Calculated properties

Formula; Symmetry; Theory; Result
Y₂WO₁₂Se₃; No. 2; r2SCAN; "2p orbital population per O atom (occupied states) 4.9; occupied O 2p band center relative to the valence band maximum -2.70 eV"
Ni₅GeB; No. 123; r2SCAN; "3d orbital population per Ni atom (occupied states) 8.8; normalized first moment of the occupied Ni 3d projected density of states about EF -1.95 eV; 4s orbital population per Ge atom (occupied states) 1.5; normalized first moment of the occupied Ge 4s projected density of states about EF -9.93 eV; 4p orbital population per Ge atom (occupied states) 3.1; normalized first moment of the occupied Ge 4p projected density of states about EF -4.82 eV"
Au₃Ag₂Pd; No. 11; r2SCAN; "colour parameter L* 82; a* (CIELAB colour) 1; yellowness (b*) 9; C* 9"
Cd₂TeS; No. 156; r2SCAN+rVV10; "electric field gradient Vzz at Te 11.3 ×10²¹ V/m²; EFG asymmetry parameter η at the Te site 0.00; electric field gradient Vzz at S -2.01 ×10²¹ V/m²; EFG asymmetry parameter η at the S site 0.00; S quadrupolar coupling magnitude 3.37 MHz; highest ν_NQR(S) 1.68 MHz"
Co(H₂SeO₃)₂Cl₂·2H₂O; No. 14; r2SCAN+U+rVV10; "shortest H–O distance 0.98 angstrom; shortest Se–O distance 1.67 angstrom; shortest Co–O distance 2.06 angstrom; shortest H–Cl distance 2.17 angstrom"
CuPt-ordered GaInAs₂; -; r2SCAN+rVV10; "electric field gradient Vzz at In 0.52 ×10²¹ V/m²; EFG asymmetry parameter η at the In site 0.00; In quadrupolar coupling magnitude 9.67 MHz; highest ν_NQR(In) 1.61 MHz; electric field gradient Vzz at Ga -1.19 ×10²¹ V/m²; EFG asymmetry parameter η at the Ga site 0.00"
Bi₂AgF₈; No. 12; r2SCAN shifted to the HSE06 gap; "computed offset of the absorption onset above the band gap 0.16 eV; direct optical absorption onset E_onset at 10 μm⁻¹ 2.00 eV; α at 589 nm (direct transitions only) 18 per μm; ideal solar conversion efficiency of a 0.5 micron thick PV cell without phonon-assisted absorption 21.9 %"
Pd₁₂Ca; No. 191; r2SCAN; "colour parameter L* 82; a* (CIELAB colour) 1; yellowness (b*) 2; C* 2"
Tl3Pb2NpTe6; C2/m; r2SCAN+rVV10; "average Bader volume per Tl atom 30.7 Å^3; average Bader volume per Pb atom 27.6 Å^3; average Bader volume per Np atom 22.8 Å^3; average Bader volume per Te atom 40.9 Å^3"
LiCrHfSe4; P2/m; r2SCAN; "average Bader charge of Li 0.90 e; average Bader charge of Cr 1.26 e; average Bader charge of Hf 2.12 e; average Bader charge of Se -1.07 e"
Cs₂H₆TeO₆Cl₂; No. 14; r2SCAN; electron band mass 0.92 mₑ
Ba2PrRuO6; C2/m; r2SCAN; "electron mass parallel to the b-axis 0.59 mₑ; me*[001] 0.64 mₑ"